DFT results

Li₅Sn [P6/mmm, no. 191] by anisotropic Eliashberg theory in r2SCAN → anisotropic Eliashberg Tc (r2SCAN) 1.9 K